Simulation summary

When orthorhombic ordered In0.4Al0.6Sb in Imm2 is calculated with GGA-PBEsol (remark: doubtful), the static dielectric constant κ is 16.